TiBi2(101) [#140], 6.7-Å-thick slab by PBEsol+DMFT => max. long-lived d moment (PM state) 0.359 μB, largest instantaneous d-electron local moment 1.724 μB, m*/m_band 1.232
Y2PdGa [#123] by r2SCAN+SOC => density of states N(E) averaged over approximately E_F ± 0.4 eV 0.544 states/eV per atom
ordered Cd0.8Zn0.2Te(100) [#82], 15.2-Å-thick slab by LDA => ionisation energy 5.26 eV
CaPdIn2(001) [#63], 11.6-Å-thick slab by HSE03 => density of states N(E) averaged over approximately E_F ± 0.2 eV 0.480 states/eV per atom
PtV2Te6, two-dimensional crystal by MS-B86bl => work function Φ 4.87 eV
L12-ordered AgCu3, neutral vacant Ag site, Ag-rich limit, 32-atom supercell by PBEsol => formation energy 1.29 eV
Zr3Te [#123], P on the Te site, 1 in every 8 substituted by r2SCAN => density of states N(E) averaged over approximately E_F ± 0.4 eV 0.832 states/eV per atom
Hf2TiV2Se10 [P-3m1], neutral V-on-Hf antisite, 45-atom cell, from the pure elements by MACE-MPA-0 (machine-learned potential) (remark: doubtful: it includes the strain energy of another functional's geometry) => formation energy 2.04 eV
In2GaSb3 [#8], neutral vacant Ga site, 30-atom simulation cell by PBEsol => computed gap between the highest occupied and lowest unoccupied levels 0.000 eV
MgHg4Te5 [R3m], (010) surface, 4.6 Å film by HSE06 => computed band gap 2.19 eV
CaPd2InGa(100) [#129], 4.3-Å-thick slab by HSEsol => density of states N(E) averaged over approximately E_F ± 0.2 eV 0.408 states/eV per atom
YCu4Zn2(100) [#139], 15.9-Å-thick slab by r2SCAN => surface energy σ 1.54 J/m2